First-principles data

trigonal AsBrCd₂ (P3m1, #156), Sb-on-Cd substitution (Sb_{Cd}) (4-fold site), 1 out of 18 by PBE0 (remark: doubtful) => M_tot per cell 1 Bohr magnetons